Crystal, Space group, Case, Functional, Remark, Result
wurtzite ClCu, "P6_3mc, No. 186", "-3% uniaxial strain along [11-20], other dimensions held", PBE+D4, -, "strain energy 3.750 meV per atom; σ (uniaxial, tension positive) -1.917 GPa"
ordered In0.125Ga0.75Al0.125N, "P-42m, No. 111", "+2.4% biaxial strain in the (001) plane, other dimensions held", GFN1-xTB (tight binding), -, strain energy 9.695 meV per atom; average of the two in-plane principal stresses (tension taken as positive) 4.613 GPa
Ba2MnReSb4, "I-4m2, No. 119", +0.75% uniaxial strain along [110], SevenNet-0 (machine-learned potential), -, "strain energy 0.281 meV per atom; σ (uniaxial, tension positive) 0.406 GPa"
epsilon1-Cu3Ge, -, +1.2% shear strain between [001] and [100], PET-OMat-S (machine-learned potential), -, strain energy 0.249 meV per atom; τ_shear 0.531 GPa
alpha-quartz O2Si, -, +2% uniaxial strain along [11-20], Vashishta (force field), -, "strain energy 0.899 meV per atom; σ (uniaxial, tension positive) 1.123 GPa"
ordered Ta2.5Nb0.5VC4, "P2/m, No. 10", +1.5% uniaxial strain along [100], PET-MAD-S 1.6 (machine-learned potential), -, "strain energy 2.501 meV per atom; σ (uniaxial, tension positive) 5.034 GPa"
shandite-type Ni3S2Tl2, -, +1.5% biaxial strain in the (10-10) plane, PET-OMAD-S (machine-learned potential), -, strain energy 2.231 meV per atom; average of the two in-plane principal stresses (tension taken as positive) 1.375 GPa
ordered Ag3CrO4Br0.5Cl0.5, "P4mm, No. 99", -1% uniaxial strain along [100], PET-MAD-S 1.6+D3(BJ) (machine-learned potential), -, "strain energy 0.269 meV per atom; σ (uniaxial, tension positive) -0.538 GPa"
Ag2Nb3S6Te, "Amm2, No. 38", -3% biaxial strain in the (001) plane, PET-OMAD-S (machine-learned potential), -, strain energy 22.24 meV per atom; average of the two in-plane principal stresses (tension taken as positive) -6.559 GPa
ordered Cd0.5Mg0.5Ga2O4, "F-43m, No. 216", +1% biaxial strain in the (001) plane, SevenNet-0 (machine-learned potential), -, strain energy 1.013 meV per atom; average of the two in-plane principal stresses (tension taken as positive) 1.408 GPa
ordered Mg0.5Zn0.5O, "P-4m2, No. 115", "-2.4% biaxial strain in the (110) plane, other dimensions held", rigid-ion Morse (force field), -, strain energy 12.75 meV per atom; average of the two in-plane principal stresses (tension taken as positive) -7.586 GPa
cubic Br3CsPb, "Pm-3m, No. 221", "+2% biaxial strain in the (111) plane, other dimensions held", PBE, doubtful, strain energy 3.963 meV per atom